HSE06 predicts that Y3PdAg2 (P4/mmm) (at 0.5 GPa) has a lowest optical phonon at the zone centre (negative if imaginary) of 56.55 cm⁻¹. vdW-DF2 gives AlSc3Ru2 (P4/mmm) a density of states within about 0.2 eV of the Fermi level of 0.559 states/eV per atom. rev-vdW-DF2 gives ordered HfZn$_{0.5}$Cd$_{0.5}$ (No. 123) (remark: doubtful: the average over energy may be far from the value at the Fermi level itself, and can even change the other way) a density of states within about 0.2 eV of the Fermi level of 0.836 states/eV per atom. r2SCAN+D3(BJ)-ATM gives Hg2Al (Cmmm) a density of states within about 0.2 eV of the Fermi level of 0.374 states/eV per atom.